* amorphous InGaZnO4 (cooled at 3 K/ps), O atom (bonded to 1 Ga and 2 Zn; 2.81 Å from the defect) at interstitial H (charge +1; as a hydroxyl; nearest metals In at 2.3 Å, Zn at 2.4 Å, Zn at 2.4 Å, Ga at 2.7 Å and In at 2.8 Å): HSE06 on r²SCAN geometries (remark: such values missed their lab check; a learned potential made the glass; includes a lasting rearrangement of the glass) oxygen-17 quadrupolar coupling C_Q 3.71 MHz